Computed values

α-quartz silica, $\mathrm{B_{i}}$, total magnetic moment 1 μB for q = 0 and 0 μB for q = -1, metastable configuration at q = -1 by r2SCAN (remark: one charge is never the lowest (negative U); a lower electronic state was found; one vibration describes it poorly; such values missed their lab check) → Huang–Rhys S of the final charge state 0 after a vertical transition at the geometry of charge state -1 86, ħΩ (charge 0, 0/-1 configuration coordinate) 24 meV, Huang–Rhys S of the final charge state -1 after a vertical transition at the geometry of charge state 0 49, ħΩ (charge -1, 0/-1 configuration coordinate) 39 meV, emission bandwidth at 0 K for hole capture by a center of charge -1 0.63 eV
clean (11$\bar{2}$0) surface of 4H-SiC, etch step SF6(g) → 4 F (each on 1 Si) + SF2 (on 1 C) (SF6 breaking its S-F bond), surface unit cell of 1.07 nm² by HSE06-D3(BJ)//r²SCAN+rVV10 (remark: not checked against measurements; a spin crossing wasn't calculated; its electronic state is in doubt) → reverse activation energy 10.04 eV
SiO2 on Si0.75Ge0.25(001) strained to Si, Si dangling bond (backed by two Si and one Ge, a model of the Pb1 centre) with added H near the interface, 1.0 Å into the Si0.75Ge0.25 from interface 1 by HSE06 (remark: one site in one model; a lower structure may be missing; this method missed its lab check) → H dissociation energy to an interstitial site 8.3 Å into Si$_{0.75}$Ge$_{0.25}$, E$_F$ at E$_V$ of Si$_{0.75}$Ge$_{0.25}$ (positive if bound) 2.16 eV, H trapping energy relative to the H interstitial 8.3 Å into Si$_{0.75}$Ge$_{0.25}$ (positive = bound), E$_F$ at the gap center of Si$_{0.75}$Ge$_{0.25}$ 2.62 eV, binding energy of H (positive for bound) referenced to the H interstitial 8.3 Å deep in Si$_{0.75}$Ge$_{0.25}$, E$_F$ at the conduction-band minimum of Si$_{0.75}$Ge$_{0.25}$ 2.03 eV
GaAl$_3$P$_4$ (P$\bar{4}$3m), $\mathrm{Li_{Al}}$, alloy with an ordered atomic arrangement by DD-RSH-CAM → emission linewidth at 300 K for electron capture by the -1 charge state 0.37 eV